r²SCAN run on amorphous InGaZnO4 of low density (5.53 g/cm³), In atom (bonded to 5 O; 3.83 Å from the defect) at an O vacancy holding two H (charge 0; as two H on metals; the missing O was bonded to 1 Ga and 2 Zn; nearest metals Zn at 1.7 Å, Ga at 2.2 Å, Zn at 2.6 Å, Zn at 3.3 Å and Ga at 3.7 Å) (remark: such values missed their lab check, which had only other elements; a learned potential made the glass; includes a lasting rearrangement of the glass) finished: quadrupole coupling C_Q of ¹¹⁵In = 179 MHz, field-gradient asymmetry η = 0.79
transition-state theory on r²SCAN+rVV10 with PBEsol's prefactor run on a single Mo adatom on Ta(110) with Cr in a quarter of its top layer (remark: not checked against measurements; the added element's arrangement is assumed) finished: rate per path of hopping in the easiest direction (25 °C) = 2.1e-12 s⁻¹, rate per path of hopping in the easiest direction (100 °C) = 1.4e-07 s⁻¹, rate per path of hopping in the easiest direction (250 °C) = 0.047 s⁻¹, rate per path of hopping in the easiest direction (400 °C) = 53 s⁻¹